DFT results

## Ru(0001) (clean surface), (1-ethyl-1,4-cyclohexadiene)(ethylbenzene)ruthenium adsorbed on a full inhibitor layer of butanethiol (bound by BuSH → C4H9S* + ½ H2; 5.7 per nm²), less one molecule per cell,, lateral cell area 1.57 nm², under 10 Pa of gas
transition-state theory on optB88-vdW//r²SCAN+rVV10 results
remark: not checked against measurements; with estimated vibrations
common logarithm of the fraction of sites occupied by the intact molecule at equilibrium at 250 °C, disregarding reactions: -5.8

## tantalum monoarsenide (space group I4_1md), free-standing (100) nanofilm (thickness 0.69 nm), 4-atomic-layer-thick film
r²SCAN results
remark: not checked against measurements
energy per atom relative to the bulk crystal at 0 K: 0.737 eV/atom
effective surface energy γ_eff at 0 K (excess energy per nominal area): 2.34 J/m²

## O loss from adsorbed MoOCl4 to give MoCl4* and O* on β-Mo2N(001) with Mo/N termination
harmonic transition-state theory on rev-vdW-DF2 results
remark: this method missed its lab check on barriers; it probably has a faster way to split
log10 k_fwd (s⁻¹) at 200 °C: -2.3
log10 k_fwd (s⁻¹) at 300 °C: 0.4
log10 k_fwd (s⁻¹) at 400 °C: 2.3
log10 of the backward rate constant in site⁻¹ s⁻¹ at 300 °C and unit coverages: -1.5
log10 γ at 300 °C, γ = reaction probability per gas-surface collision: 0.0

## intermediate of the gas-phase ligand exchange Mo(N(CH3)2)4 + BH3 → MoH(N(CH3)2)3 + BH2N(CH3)2, on the singlet surface, new bonds made with the old ones still present
ωB97X-V results
Mo-N bond length (bond that breaks during the reaction): 2.10 Å
molybdenum-nitrogen bond order from Mayer analysis for the bond that the reaction breaks: 0.57
B-H bond length (bond that breaks during the reaction): 1.27 Å
boron-hydrogen bond order from Mayer analysis for the bond that the reaction breaks: 0.67
molybdenum–hydrogen distance for the bond that the reaction forms: 1.96 Å
bond order (Mayer) of the Mo–H bond formed on going from reactants to products: 0.29